First-principles data

C-doped Σ5 (310)[001] symmetric tilt grain boundary of bcc Nb, minimum-energy interstitial configuration, one solute per 0.86 nm² | DFT-r2SCAN (remark: this method missed its lab check; the two sides sheared, so it depends on the coverage) | solute trapping energy relative to an interstitial site in bulk Nb, negative if trapped: -1.08 eV